Simulation summary

Calculations on Mg3ZrCu4 (R-3m) with HSE06 yield a density of states within about 0.4 eV of the Fermi level of 0.358 states/eV per atom.
Calculations on Hf3TaS2Te5Se (Pm) with HSE06+D3(BJ) yield a density of states within about 0.4 eV of the Fermi level of 0.288 states/eV per atom and an energy of mixing from Hf3TaS2Se6 and Hf3TaS2Te6 in the P2/m structure of 9.948 meV/atom.
Calculations on Sr3Nb4O12 (#204) with optB88-vdW yield a density of states within about 0.4 eV of the Fermi level of 0.172 states/eV per atom.
Calculations on Ti4AgAu5 (#65) with PBEsol yield a density of states within about 0.4 eV of the Fermi level of 0.988 states/eV per atom.
Calculations on a lanthanum-for-yttrium substitution in YFeSi (#129) (1 of 8 replaced) with BLYP yield a density of states within about 0.4 eV of the Fermi level of 0.846 states/eV per atom.
Calculations on CoIrGeSi3 (#8) with r²SCAN+rVV10 yield a density of states within about 0.4 eV of the Fermi level of 0.321 states/eV per atom.
Calculations on a neutral vacancy on the iridium sublattice (next to 12 Ir) in Ir7Zn (#225) (32-atom supercell) with r²SCAN+SOC yield a density of states within about 0.4 eV of the Fermi level of 0.839 states/eV per atom.
With PBEsol, we obtain for a neutral vacancy on the magnesium sublattice in MgTiNi (#129) (24-atom supercell) a density of states within about 0.4 eV of the Fermi level of 0.815 states/eV per atom.